Within rev-vdW-DF2, a single Nb adatom on monolayer h-BN (unreacted with the surface) (remark: the same calculation in r2SCAN+rVV10 missed its lab check; the program warned about an electronic state) is found to have an E_bind vs. free atom (> 0 if bound) of 1.05 eV. a single Cu adatom on bare bixbyite In2O3(111) (unreacted with the surface) was studied in PBEsol (remark: the same calculation in r2SCAN+rVV10 missed its lab check), where its E_bind vs. free atom (> 0 if bound) equals 3.03 eV. Within RPBE, a single Pt adatom on TiN(111), with a full layer of NH in the places of the next N (unreacted with the surface) (remark: the same calculation in r2SCAN+rVV10 missed its lab check; rests on an intact structure that is metastable against reacting with the surface; an idealized termination) is found to have an E_bind vs. free atom (> 0 if bound) of 1.44 eV. a single Cu atom adsorbed on the bare (001) surface of W2N in the tetragonal β-Mo2N structure (unreacted with the surface) was studied in r2SCAN+rVV10 (remark: this method missed its lab check; the program warned about an electronic state; the slab's magnetism may be an artefact; the surface is metastable, as it has a lower form), where its E_bind vs. free atom (> 0 if bound) equals 3.90 eV. Within r2SCAN+rVV10, a single Mo adatom on bare cubic TaN(100), distorted (unreacted with the surface) (remark: this method missed its lab check; rests on an intact structure that is metastable against reacting with the surface; the slab's magnetism may be an artefact; a soft, vacancy-free slab, unlike the real crystal) is found to have an E_bind vs. free atom (> 0 if bound) of 2.83 eV. a single Cu atom adsorbed on Ir(111) (unreacted with the surface) was studied in PBEsol (remark: the same calculation in r2SCAN+rVV10 missed its lab check), where its E_bind vs. free atom (> 0 if bound) equals 3.59 eV. Within PBEsol, a single Ir adatom on bare rutile TiO2(110) (unreacted with the surface) (remark: the same calculation in r2SCAN+rVV10 missed its lab check; depends on the slab's thickness) is found to have an E_bind vs. free atom (> 0 if bound) of 3.26 eV. Within r2SCAN+rVV10, Mo/Ru(0001) (single adatom, 1 ML H in fcc hollows) (including any reaction with the surface) (remark: this method missed its lab check; it reacts with the surface, and a lower structure may well be missing) is found to have an E_bind vs. free atom (> 0 if bound) of 3.47 eV.